Calculated properties

Crystal & Space group & Case & Method & Remark & ΔE_f [eV] \\
\hline
Ta4CuGa & #97 & V_Ta (q = 0) defect, 24-atom cell, from the pure elements & DFT (PBEsol) & - & 3.64 \\
Sn4GeTe5 & C2/m & neutral O interstitial, 30-atom cell, from the pure elements & DFT (PBEsol) & doubtful & -1.06 \\